Simulation summary

Q: What does PBE+U give for NiAuF6 in R-3?
A: The theoretical direct band gap is 0.80 eV.

Task: estimate the r2SCAN result for lithium metaaluminate in Fd-3m.
Answer: D_calc 3.47 g/cc, formation energy with respect to competing phases 8 meV/atom and cohesive energy 5.67 eV/atom
Experimentally, LiAlO2 (phase not stated) has a density of 2.55 g/cm³.

Task: estimate the HSE06 result for Li2ZnSi4 in I-4.
Answer: theoretical direct band gap 1.34 eV

Q: What does r²SCAN+rVV10 give for SrNi2O4Br in P21/m (remark: the magnetic order is undecided)?
A: The max. atomic moment is 0.81 μB, the magnetic polarization J is 0.09 T and the magnetic energy difference ΔE = E_other − E_FM (lowest-energy other order) is 0.0 meV per magnetic atom.